Crystal & Space group & Case & Method & Remark & Result \\
\hline
ordered Sn$_{0.1}$Ge$_{0.1}$Si$_{0.8}$ & Imm2, #44 & - & HSE06 hybrid DFT & - & calculated band gap 0.83 eV \\
CaTaO3 & I4/mcm & - & SevenNet-0 (machine-learned potential) & - & volume per atom 12.7 Å³ per atom \\
GdAgOSe & P4/nmm & - & HSE06 hybrid DFT & - & E$_{form}$ -2.08 eV/atom \\
Ba5Zn6 & P-6m2 & - & r2SCAN meta-GGA & - & mass per unit volume 5.247 g/cm^3; mean nearest-neighbour distance 3.097 Å; a-axis length 5.941 Å; lattice constant c 11.17 Å; average Zn-site bond length (first coordination sphere) 3.116 Å \\
Ca3 O7 Ti2 & Imm2, #44 & - & DFT (PBEsol) & doubtful & average electron effective mass 1.09 mₑ \\
CoNi2In3 & P-3m1 & - & PET-OMat-S (machine-learned potential) & - & bulk elastic modulus 113 GPa \\
perovskite-type Mn$_4$C & - & +1.2% uniaxial strain along [001] & DFT (PBEsol) & doubtful & strain energy E$_s$ 2.270 meV/atom; applied uniaxial stress (σ > 0 for tension) 5.901 GPa \\
O6 Pb2 W1 Zn1 & Fm$\bar{3}$m, #225 & - & HSE06 hybrid DFT & - & calculated minimum direct band gap 3.916 eV \\
GeTiO3 & P4mm & at 16 GPa & HSE06 hybrid DFT & - & a-axis length 3.689 Å; lattice constant c 3.990 Å; mass per unit volume 5.152 g/cm^3; mean nearest-neighbour distance 1.880 Å; smallest first-neighbour distance of titanium 1.701 Å; distance from Ti to its farthest first-shell neighbor 1.701 Å \\
Ca1 O6 V2 & C2/m, #12 & -1% uniaxial strain along [010] & DFT (PBEsol) & doubtful & average electron effective mass 4.42 mₑ \\
Cu1 La1 Pb1 & P6$_3$mc, #186 & - & r2SCAN+SOC & - & N(E) within ~0.2 eV of E$_F$ 0.193 states/eV per atom \\
As2 Cl1 Nd1 O4 & P4/mmm, #123 & - & PBEsol+SOC & - & total magnetic moment per atom 0.35 μB per atom \\
Ga3Al2N4P & Cm & - & r2SCAN meta-GGA & - & directional harmonic mean hole mass ⟨1/m$_h$*⟩⁻¹ 0.388 mₑ \\
ordered Cd$_{0.6}$Hg$_{0.4}$Se$_{0.4}$Te$_{0.6}$ & Cm, #8 & - & Stillinger-Weber (force field) & - & bulk elastic modulus 46 GPa \\
B3 In2 N5 & I$\bar{4}$m2, #119 & - & HSE06 hybrid DFT & - & calculated minimum direct band gap 1.700 eV \\
Co3 Fe8 Mn1 Ni4 & P4mm, #99 & - & r2SCAN meta-GGA & - & N(E) within ~0.4 eV of E$_F$ 0.734 states/eV per atom; spin polarization near E$_F$ -50.19 %; largest local magnetic moment (spin contribution) 2.914 μB \\